{"compound": "Cd4SSe2Te", "space_group": "P2/m, no. 10", "method": "mBEEF", "remark": "doubtful: it includes the strain energy of another functional's geometry", "ΔH_f [eV/atom]": -0.4}
{"compound": "Pb4SiC5", "space_group": "R3m, no. 160", "method": "HSE06", "remark": "doubtful: it includes the strain energy of another functional's geometry", "ΔH_f [eV/atom]": 1.8}
{"compound": "BaAl2HfO6", "space_group": "R32, no. 155", "method": "SCAN", "directionally averaged hole effective mass (harmonic mean) [m_e]": 1.057}
{"compound": "hexagonal diamond Si", "space_group": "P63/mmc", "system": "+1.5% shear strain between [11-20] and [0001]", "experiment": "unstrained Si (diamond, Fd-3m): hole mass = 0.52 m_e (300 K)", "method": "vdW-DF3-opt1", "directionally averaged hole effective mass (harmonic mean) [m_e]": 0.262, "E(ε) − E(0) [meV atom⁻¹]": 0.674, "σ_shear [GPa]": 0.714}
{"compound": "Be2AsN3", "space_group": "Cmc21", "method": "PBEsol", "electron band mass [m_e]": 0.54}
{"compound": "Ti6C3N2", "space_group": "C2/m", "system": "-3% biaxial strain in the (010) plane", "method": "r2SCAN", "DOS within ~0.4 eV of E_F [states/eV per atom]": 0.332, "E(ε) − E(0) [meV atom⁻¹]": 33.17, "mean biaxial stress (tension positive) [GPa]": -16.86}
{"compound": "CaFeNiSi2", "space_group": "I-4m2", "system": "-3% biaxial strain in the (001) plane, other dimensions held", "method": "MACE-MPA-0 (machine-learned potential)", "E(ε) − E(0) [meV atom⁻¹]": 21.80, "mean biaxial stress (tension positive) [GPa]": -8.084}
{"compound": "LiZrCoSi", "space_group": "P-43m, no. 215", "method": "HSE03", "magnetic moment [μB/atom]": 0.2}
{"compound": "Co2NiIn", "space_group": "P4/mmm, no. 123", "method": "HSEsol", "lowest optical phonon frequency at Γ (imaginary shown as negative) [cm-1]": 113.8}
{"compound": "Sc2S3", "space_group": "Fddd, no. 70", "system": "pressure: 1.5 GPa", "experiment": "Sc2S3 (Fddd) at ambient pressure: density = 2.897 g/cm³ (pycnometry)", "method": "HSE06", "length of lattice vector a [angstrom]": 7.352, "b [angstrom]": 10.33, "length of lattice vector c [angstrom]": 21.94, "ρ [g/cm^3]": 2.967, "mean distance to the closest neighbouring atom [angstrom]": 2.547, "shortest center-to-vertex distance in the Sc coordination polyhedron [angstrom]": 2.544}
{"compound": "FePdS2", "space_group": "P-6m2, no. 187", "system": "-1% strain applied along the [0001] axis", "method": "OFR2", "magnetic moment [μB/atom]": 0.3}
{"compound": "Be2CuGaTe4", "space_group": "I-42m, no. 121", "method": "PBEsol", "ΔH_f [eV/atom]": -0.3}
{"compound": "AlB2", "space_group": "P6/mmm, no. 191", "system": "+3% [11-20] uniaxial strain, lateral dimensions fixed", "method": "WC", "DOS within ~0.2 eV of E_F [states/eV per atom]": 0.124}
{"compound": "Nb2Rh2AlSb", "space_group": "I-42d", "method": "MS2", "theoretical energy gap [eV]": 0.3}
{"compound": "AgAlGeS4", "space_group": "I-4, no. 82", "system": "-2% strain applied along the [001] axis", "method": "r2SCAN", "onset energy of strong light absorption (abs. coeff. 10/μm) [eV]": 3.307, "reflectivity at 589 nm [%]": 19.14, "real part of the complex refractive index at 589 nm": 2.555, "extinction coefficient κ (λ = 589 nm)": 0.000, "real part of the complex refractive index at 193 nm": 2.247, "extinction coefficient κ (λ = 193 nm)": 1.515}
{"compound": "Cu3Ga2Sb", "space_group": "P4/mmm, no. 123", "method": "PET-OMAD-S (machine-learned potential)", "remark": "doubtful: it relaxed to a cell whose proportions differ from the given one's by over 8%", "ΔH_f [eV/atom]": 0.1}